Zr2TiVSi4 (Pmm2) (pressurized to 9 GPa) was studied in MACE-MPA-0 (machine-learned potential), where its volume equals 15.2 A^3/atom.

Within PBE+D3(BJ), HfVS4 (C2/m) ((110)-layered antiferromagnetic order) is found to have a magnetic moment of 0.00 μB per atom.

Li2Co3NbO8 (R-3m) was studied in MACE-MPA-0 (machine-learned potential), where its volume equals 10.2 A^3/atom.

Within LDA, Pb2AsI (Amm2) (pressurized to 3 GPa) is found to have a volume of 28.2 A^3/atom.

Within PBEsol, SrTiO3 (P6_3/mmc) (ε_biax = +2.4% in the (0001) plane) is found to have an a-axis lattice constant of 5.683 Å, a c lattice constant of 13.50 Å, a ρ_calc of 4.841 g/cm^3, an average distance from each atom to its closest neighbor of 2.088 Å, a distance from titanium to the closest atom in its first coordination shell of 1.911 Å and a distance from Ti to its farthest first-shell neighbor of 2.015 Å. As measured, unstrained SrTiO3 (isometric, Pm-3m) has a density of 5.13 g/cm³ (single crystal).

A two-dimensional crystal of AsP (biaxial strain ε∥ = +1.5%) was studied in HSE06@PBE, where its calculated bandgap energy equals 1.44 eV.

Within r²SCAN, YTaO4 (P2_1) (ε_biax = +1% in the (010) plane) is found to have a calculated bandgap energy of 3.66 eV. In experiments on unstrained YTaO4 (phase not stated), the optical gap is 5.0 eV (luminescence excitation spectrum).

Pb2FeTaO6 (P4/mmm) was studied in PBEsol, where its volume equals 12.5 A^3/atom.

Within LDA, Ge3C (R3m) is found to have a density of states at the Fermi level of 0.141 states/eV per atom.

Within PET-OMat-S (machine-learned potential), Al2NP (P3m1) (+2% (0001) biaxial strain, out-of-plane dimension fixed) is found to have an elastic strain energy of 8.971 meV/atom and a mean biaxial stress (tension positive) of 4.475 GPa.

Within r²SCAN+rVV10, ScAlN2 (R-3m) (ε_biax = +1% in the (10-10) plane) is found to have a direction-averaged hole mass mh (harmonic mean) of 0.489 mₑ.

Within PET-OMat-S (machine-learned potential), Pb3CGe2 (P3m1) is found to have a ΔEf of 0.77 eV atom⁻¹.

Hf3NbFe8 (P3m1) (spin polarization neglected) was studied in r²SCAN, where its volume equals 13.0 A^3/atom.

InGa3O6 (R3) (ε_biax = +3% in the (0001) plane) was studied in LDA, where its out-of-plane strain ε⊥ for the (0001) orientation equals -2.450 %.

Within PBE+D3(BJ), Zr2S3Se (Cm) is found to have a ΔEf of -1.43 eV atom⁻¹.

A sheet of FeTe was studied in LDA, where its magnetic moment equals 0.99 μB per atom.